{"formula": "cubic B6 Na1", "sg": "Pm-3m", "case": "wavelength: 800, thickness: 10", "xc": "DFT-PBEsol", "ΔR between polarizations at 800 nm [points]": 0}
{"formula": "rhombohedral C1 N1 Th2", "sg": "R-3m", "xc": "DFT-r2SCAN", "ΔR between polarizations at 800 nm [points]": 3}